SnInNaF6 [P42nm] by r2SCAN => mean Bader atomic volume of sodium 8.7 Å3, mean Bader atomic volume of indium 11.4 Å3, mean Bader atomic volume of tin 21.0 Å3, mean Bader atomic volume of fluorine 17.1 Å3
Rh2CaAs2 [P4/nmm] by r2SCAN => mean Bader atomic volume of calcium 13.3 Å3, mean Bader atomic volume of rhodium 19.4 Å3, mean Bader atomic volume of arsenic 18.7 Å3
SnAg4Sb [P4mm] by r2SCAN => mean Bader atomic volume of silver 18.8 Å3, mean Bader atomic volume of tin 23.7 Å3, mean Bader atomic volume of antimony 25.9 Å3
IrRh2FeO8 [Cmmm] by r²SCAN+U => mean Bader atomic volume of iron 7.4 Å3, mean Bader atomic volume of rhodium 10.8 Å3, mean Bader atomic volume of iridium 11.3 Å3, mean Bader atomic volume of oxygen 10.7 Å3
Cs2CuF6 [I4/mmm] by r2SCAN => mean Bader atomic volume of cesium 34.6 Å3, mean Bader atomic volume of copper 6.3 Å3, mean Bader atomic volume of fluorine 15.5 Å3
Re2Te3Se [P-1] by r²SCAN+rVV10 => mean Bader atomic volume of rhenium 16.1 Å3, mean Bader atomic volume of tellurium 30.2 Å3, mean Bader atomic volume of selenium 25.7 Å3
Co15Fe2La2 [R-3m] by r2SCAN => mean Bader atomic volume of lanthanum 19.3 Å3, mean Bader atomic volume of iron 11.3 Å3, mean Bader atomic volume of cobalt 12.8 Å3
SrLaMgNbO6 [I-4] by r2SCAN => mean Bader atomic volume of strontium 15.8 Å3, mean Bader atomic volume of lanthanum 18.1 Å3, mean Bader atomic volume of magnesium 4.4 Å3, mean Bader atomic volume of niobium 8.6 Å3, mean Bader atomic volume of oxygen 13.2 Å3
SnCrBeF6 [P1] by r²SCAN+U+rVV10 => mean Bader atomic volume of beryllium 1.3 Å3, mean Bader atomic volume of chromium 11.2 Å3, mean Bader atomic volume of tin 21.9 Å3, mean Bader atomic volume of fluorine 14.7 Å3
Pb3Zr5Si [P63/mcm] by r2SCAN => mean Bader atomic volume of zirconium 17.0 Å3, mean Bader atomic volume of lead 30.4 Å3, mean Bader atomic volume of silicon 21.9 Å3
ordered Ba0.5Sr0.5Sn3 [R-3m] by r2SCAN => mean Bader atomic volume of barium 27.4 Å3, mean Bader atomic volume of strontium 20.8 Å3, mean Bader atomic volume of tin 33.0 Å3
Li3KGeS4 [P-1] by r2SCAN => mean Bader atomic volume of potassium 21.9 Å3, mean Bader atomic volume of lithium 3.7 Å3, mean Bader atomic volume of germanium 12.8 Å3, mean Bader atomic volume of sulfur 36.6 Å3
Cu7Ag [C2/m] by r2SCAN => mean Bader atomic volume of copper 11.7 Å3, mean Bader atomic volume of silver 15.4 Å3
C9H11CdClN6O [P-1] by r²SCAN+rVV10 => mean Bader atomic volume of cadmium 15.8 Å3, mean Bader atomic volume of carbon 9.5 Å3, mean Bader atomic volume of oxygen 16.4 Å3, mean Bader atomic volume of nitrogen 12.6 Å3, mean Bader atomic volume of hydrogen 6.3 Å3, mean Bader atomic volume of chlorine 35.5 Å3
TaTi2YO8 [C2/m] by r2SCAN => mean Bader atomic volume of yttrium 12.0 Å3, mean Bader atomic volume of titanium 7.3 Å3, mean Bader atomic volume of tantalum 9.0 Å3, mean Bader atomic volume of oxygen 13.4 Å3
SnGa3Ir4Ca2 [P-4m2] by r2SCAN => mean Bader atomic volume of calcium 13.5 Å3, mean Bader atomic volume of iridium 25.5 Å3, mean Bader atomic volume of gallium 14.1 Å3, mean Bader atomic volume of tin 18.8 Å3
Zn3CuPt6 [P21/m] by r2SCAN => mean Bader atomic volume of platinum 17.2 Å3, mean Bader atomic volume of copper 10.2 Å3, mean Bader atomic volume of zinc 10.0 Å3
InTeBr [P21/c] by r²SCAN+rVV10 => mean Bader atomic volume of indium 22.2 Å3, mean Bader atomic volume of tellurium 41.1 Å3, mean Bader atomic volume of bromine 40.7 Å3
PaCeNa2Se4 [P2/m] by r²SCAN+rVV10 => mean Bader atomic volume of sodium 9.6 Å3, mean Bader atomic volume of cerium 21.4 Å3, mean Bader atomic volume of protactinium 22.7 Å3, mean Bader atomic volume of selenium 37.5 Å3
Hf4Co [I4/m] by r2SCAN => mean Bader atomic volume of hafnium 19.8 Å3, mean Bader atomic volume of cobalt 19.4 Å3
Al4CuPd3 [R3] by r2SCAN => mean Bader atomic volume of palladium 22.9 Å3, mean Bader atomic volume of copper 16.5 Å3, mean Bader atomic volume of aluminum 7.0 Å3
Al2InAgSc4 [R-3m] by r2SCAN => mean Bader atomic volume of scandium 12.7 Å3, mean Bader atomic volume of silver 27.1 Å3, mean Bader atomic volume of indium 30.4 Å3, mean Bader atomic volume of aluminum 27.4 Å3
La3Pt8Ga3 [C2/m] by r2SCAN => mean Bader atomic volume of lanthanum 19.8 Å3, mean Bader atomic volume of platinum 22.0 Å3, mean Bader atomic volume of gallium 12.9 Å3
BiCo2Y5 [I4/mcm] by r2SCAN => mean Bader atomic volume of yttrium 19.8 Å3, mean Bader atomic volume of cobalt 29.5 Å3, mean Bader atomic volume of bismuth 44.3 Å3